Simulation summary

Crystal	Space group	Theory	Result
tetragonal Ni14GeAs	No. 123	r2SCAN	ρ × λ (worst axis) 12.2 ×10⁻¹⁶ Ω m²; degree of transport spin polarisation 38 %
TiW7	R-3m	r2SCAN	ρ × λ (worst axis) 13.8 ×10⁻¹⁶ Ω m²